PET-MAD-S 1.6 (machine-learned potential) predicts that hexagonal KIF$_2$ (space group P6$_3$/mmc) (under biaxial strain of -3% in the (10$\bar{1}$0) plane) has a min. optical phonon freq. at Γ (imag. as negative) of -40.81 1/cm. r2SCAN gives Mg4GeS2O3 (space group Cm) a min. optical phonon freq. at Γ (imag. as negative) of -298.0 1/cm, an average high-frequency dielectric constant of 4.723 and an isotropically averaged refractive index n(λ → ∞) of 2.173. PBEsol predicts that cubic AlNbO$_4$ (aluminium niobate) (space group F$\bar{4}$3m) has a min. optical phonon freq. at Γ (imag. as negative) of 48.17 1/cm, an average high-frequency dielectric constant of 2.314, an isotropically averaged refractive index n(λ → ∞) of 1.521 and a n$_e$ − n$_o$ of 0.000. r2SCAN predicts that trigonal Al$_3$PBiSb (space group P3m1) has a min. optical phonon freq. at Γ (imag. as negative) of 29.98 1/cm. HSE06 gives orthorhombic NbPt$_2$ (space group Immm) (under biaxial strain of +0.8% in the (001) plane) a min. optical phonon freq. at Γ (imag. as negative) of 104.1 1/cm. Tersoff (force field) predicts that orthorhombic Ge$_3$Si$_7$ (space group Imm2) (+1% axial strain in the [010] direction) has a min. optical phonon freq. at Γ (imag. as negative) of 103.8 1/cm. r2SCAN+rVV10 predicts that TlSnBr3 (space group R-3) (on the lattice of TlSnCl3) has a min. optical phonon freq. at Γ (imag. as negative) of 32.93 1/cm. r2SCAN gives CoPdPt2N (space group P4/mmm) (on the lattice of CoPdNi2N) a min. optical phonon freq. at Γ (imag. as negative) of -162.6 1/cm. vdW-DF3-opt1 gives hexagonal LaHBrI (space group P6$_3$mc) a min. optical phonon freq. at Γ (imag. as negative) of 18.09 1/cm. r2SCAN gives Co2CuAl (space group I4/mmm) a min. optical phonon freq. at Γ (imag. as negative) of 188.1 1/cm. PBEsol gives monoclinic Sc$_4$TiO$_8$ (space group C2/m) (under biaxial strain of -1.5% in the (010) plane) a min. optical phonon freq. at Γ (imag. as negative) of -202.3 1/cm, an average high-frequency dielectric constant of 4.909 and an isotropically averaged refractive index n(λ → ∞) of 2.216. r2SCAN+D3(BJ) predicts that orthorhombic NaAlH$_4$ (sodium aluminum hydride) (space group Cmcm) has a min. optical phonon freq. at Γ (imag. as negative) of 45.79 1/cm, an average high-frequency dielectric constant of 2.731 and an isotropically averaged refractive index n(λ → ∞) of 1.653.